Compound	Space group	System	Functional	Remark	Result
I2 stacking fault on (0001) in a random wurtzite Ga0.25In0.75N alloy	-	without segregation	DFT (r2SCAN)	-	normal displacement across the fault (positive for expansion) 0.031 Å
gaseous Zn(OH)(hfac)	-	name: (hexafluoroacetylacetonato)(hydroxo)zinc	PBE0-D3(BJ)//ωB97X-D3(BJ)	not checked against measurements	ionization energy without geometry relaxation 10.00 eV; adiabatic IP 9.80 eV; vertical electron affinity EA_v 1.58 eV; adiabatic electron affinity (AEA) 2.08 eV; vertical detachment energy of the anion 2.53 eV
zinc-blende InSb	F-43m, #216	titanium interstitial defect	r2SCAN+rVV10	-	minimum Ti–Sb interatomic distance in charge state +3 2.80 Å; minimum Ti–Sb interatomic distance in charge state +2 2.82 Å; minimum Ti–In interatomic distance in charge state +1 2.94 Å
an interstitial N2 molecule in amorphous In-Ga-Zn oxide (In:Ga:Zn = 4:1:1)	-	at a site beside a void where it rests at charge 0 as an N2 molecule, with N bonded to In at 2.43 Å, and N bonded to no metal, Fermi level at the conduction band minimum, against N2 gas	DD-PBE0	a learned potential made the glass; not checked against measurements; without dispersion; one site in one model	E^f (q = 0) 1.44 eV
low-density a-InGaZnO$_{4}$ (ρ = 5.53 g/cm³)	-	O atom (bonded to 1 In, 1 Ga and 1 Zn; 3.83 Å from the defect) at interstitial H (charge -1; as a hydroxyl; nearest metals Ga at 2.3 Å, Ga at 2.4 Å, Ga at 3.0 Å, Ga at 3.0 Å and Ga at 3.1 Å)	DFT (r2SCAN)	such values missed their lab check; a learned potential made the glass; metals trap two of the electrons, and in HSE06 such forms are almost never as stable as charge +1; includes a lasting rearrangement of the glass	¹⁷O quadrupole coupling C_Q (eQV_zz/h) -4.87 MHz; EFG asymmetry parameter η 0.76
H elimination from cyclo[CH$_{2}$CHCHCHCHCH]* to give C$_{6}$H$_{6}$* and H* on the (111) facet of Ni	-	-	optB88-vdW//rev-vdW-DF2	not checked against measurements	surface reaction energy ΔE, each adsorbate in its own cell -0.66 eV
4H-SiC	P63mc	interstitial Au, net spin 1 μB at charge +2 and 0 μB at charge +1, in a metastable form at charge +1	HISS	such barriers missed their lab check, and real ones can be far lower	classical barrier for hole capture at charge state +1 (configuration-coordinate diagram) 0.12 eV; ΔE$_{b}$ for h⁺ capture (Marcus), initial charge state +1 0.10 eV
the first transition state in the aqueous cleavage of the Si-C bond of Si(OH)3-CH2OH (a cluster model of a low-k film, as made or after a plasma) by HF2⁻	-	3 further explicit waters, etchant at 1 mol/L, associative path; at this point: Si-F forms	B3LYP-D4/C-PCM	-	d(Si–C) for the bond to the leaving group 1.885 Å; modulus of the imaginary frequency ω$_{i}$ 150 cm^-1; Si···F distance for the bond being formed 2.276 Å; angle between the incoming and leaving groups at the reaction center 83 °
gaseous NbF2Cl	-	name: chlorodifluoroniobium	ωB97M-V//ωB97X-D3(BJ)	the singlet is spin-contaminated, so the true gap may differ much	S–T gap E$_{singlet}$ − E$_{triplet}$ (without ZPVE) 0.19 eV
the asymmetric 48.2° grain boundary (5 -7 1)/(-1 -1 1) (Σ15) in fcc Rh	-	-	DFT (r2SCAN)	not checked against measurements; a lower structure may exist	grain boundary formation energy 1.44 J/m^2
a-SiO$_{2}$ slab with 4.1 surface OH per nm²	-	(cyclopentadienyl)trimethoxohafnium adsorbed, 1.45 nm² cell	r2SCAN+rVV10	not checked against measurements; one patch of a glass that a learned potential made; the slab has a lower form	E$_{ads}$ of the molecule (negative = bound) -1.45 eV
a-InGaZnO (In:Ga:Zn = 1:2:1)	-	O atom (bonded to 1 In and 2 Zn at 1.87 to 2.06 Å), defect-free, quenched sample 4	LAK on r2SCAN geometries	such values missed their lab check; a learned potential made the glass	¹⁷O quadrupole coupling C_Q (eQV_zz/h) 4.07 MHz
cubic Ge	Fd-3m, #227	B replacing Ge at the coherent twin interface with (111) twin plane, charge -1, relative to its site in the bulk	HSE06 on r2SCAN geometries (VASP)	not checked against measurements	E$_{site}$ at d = 1.2 Å from the fault center (hexagonal layer) 0.064 eV; relative energy of the site with local cubic stacking at a distance of 2.1 Å from the middle of the fault 0.016 eV; relative energy of the site with local cubic stacking at a distance of 4.5 Å from the middle of the fault 0.003 eV
F-terminated β-Ga$_{2}$O$_{3}$(010) (11.6 F/nm²)	-	reaction GaCl2* + F* → Ga vacancy + GaFCl2(g) at a top Ga atom (originally bonded to 3 F and 2 O), 1.37 nm² cell	r2SCAN+rVV10	not checked against measurements; a state may be metastable; the surface is metastable, as it has a lower form	E$_{des}$ of the etch product 4.56 eV
pair of neutral V and Br atoms in vacuum	-	lowest electronic state found, relative to the separate atoms	scalar-relativistic ωB97M-V	not checked against measurements	E$_{int}$ at R = 0.25 Å 8565.2 eV; E$_{int}$ at R = 0.3 Å 5599.2 eV; E$_{int}$ at R = 0.35 Å 3882.7 eV; E$_{int}$ at R = 0.4 Å 2665.1 eV; E$_{int}$ at R = 0.45 Å 1862.8 eV; E$_{int}$ at R = 0.5 Å 1343.9 eV
4-atom copper cluster supported on monolayer SnS$_{2}$ in the 1T phase	-	lowest form found, unreacted with the surface	DFT-PBEsol	the same calculation in r2SCAN+rVV10 missed its lab check; rests on an intact structure that is metastable against reacting with the surface	−E$_{form}$ per atom of the adsorbed cluster, relative to isolated adatoms (positive = stable) -0.43 eV; energy per atom relative to the bulk metal 1.15 eV; per-atom atomisation energy of the adsorbed cluster into gas-phase atoms, leaving the clean slab 2.93 eV; fragmentation energy, N → 2 + 2 atoms, both fragments adsorbed -0.98 eV
dissociative electron ionisation of an isolated AsCl$_{3}$ molecule into AsCl$_{2}$⁺, atomic chlorine and 2 outgoing electrons	-	-	CCSD(T)//ωB97X-D3(BJ)	not checked against measurements	thermodynamic threshold (T = 0 K) 11.73 eV
SiCl* → Cl* + Si* on Ru(0001)	-	-	harmonic transition-state theory on optB88-vdW//rev-vdW-DF2	the same calculation in rev-vdW-DF2 missed its lab check on barriers	log₁₀ of the forward rate constant k$_{f}$ (s⁻¹) at 200 °C 7.6; log₁₀ of the forward rate constant k$_{f}$ (s⁻¹) at 300 °C 8.5; log₁₀ of the forward rate constant k$_{f}$ (s⁻¹) at 400 °C 9.1; log10 k$_{b}$ (s⁻¹ per site, unit coverages) at 300 °C 6.3
wurtzite GaN	-	substitutional tungsten on the gallium site, net spin 1 μB at charge +2 and 2 μB at charge +1	DD-r2SCAN	such values missed their lab check	photon energy of vertical emission on electron capture at charge +2, if radiative 1.01 eV; E$_{abs}$ for electron photoemission to the conduction band from q = +1 (vertical) 2.32 eV; vertical transition energy for radiative hole capture, initial charge state +1 1.37 eV; vertical absorption energy for exciting a valence band electron to the defect at charge +2 2.68 eV
rutile-type TiO$_{2}$ with 1 Sn substituted for Ti per 8 formula units	-	(101) film clamped to the lattice of IrO2, space group P-1, the ideal rutile cell's axes	r2SCAN+rVV10	not checked against measurements; for one orientation of the dopants	a-axis length 4.638 Å; lattice parameter b 4.474 Å; unit-cell dimension c 2.995 Å; V/f.u. 31.07 Å3; maximum deviation of the cell angles from 90° 1.0 °
MgO	Fm-3m	interstitial H next to interstitial H, charge -1, spin 1/2, about D2h symmetry, nucleus: Mg with 6 O at 2.05 to 2.12 Å, 3.88 Å from the atom with the most spin, mean of 4 alike	hybrid DFT (HSE06)	this charge is never the stable one; the isotropic part lacks core polarization	smallest-magnitude principal value of the ²⁵Mg hyperfine tensor -0.38 MHz; ²⁵Mg principal hyperfine coupling constant of intermediate magnitude -0.44 MHz; ²⁵Mg HFC principal component A$_{ii}$ (largest in magnitude) -0.70 MHz
the reaction AlH3Cl* + Rh(CO)2* → RhH(CO)2* + AlH2Cl* on Al/Rh-terminated RhAl(110)	-	-	harmonic transition-state theory on RPBE//rev-vdW-DF2	the saddle has no imaginary mode on a rigid slab	lg(k$_{f}$/s⁻¹) at 200 °C, site-normalised, unit coverages 3.6; lg(k$_{f}$/s⁻¹) at 300 °C, site-normalised, unit coverages 5.2; lg(k$_{f}$/s⁻¹) at 400 °C, site-normalised, unit coverages 6.4; log10 k$_{b}$ (s⁻¹ per site, unit coverages) at 300 °C 1.4
amorphous indium zinc oxide with an atomic In:Zn ratio of 1:3	-	Zn atom (bonded to 4 O; 3.81 Å from the defect) at interstitial H (charge +1; as a hydroxyl; nearest metals Zn at 2.5 Å, Zn at 2.5 Å, Zn at 2.6 Å, Zn at 2.6 Å and Zn at 2.6 Å)	LAK on r2SCAN geometries	such values missed their lab check; a learned potential made the glass; includes a lasting rearrangement of the glass; the sign means little, as η is near 1	⁶⁷Zn quadrupolar coupling constant C_Q -23.9 MHz
C_i at the Al$_{3}$Sc(111)/TiN(111) CSL interface (Ti-terminated TiN)	-	one solute atom per 0.87 nm², matched at 1:4 surface cells, rotated by 0°, TiN strained by -3.4% and -3.4%	DFT (r2SCAN)	not checked against measurements; an idealized interface, with no sites tried inside the TiN; the conductor would break within itself first	energy to move a solute from an interstitial site in bulk Al$_{3}$Sc to the Al$_{3}$Sc fracture surface (negative if bound) -0.65 eV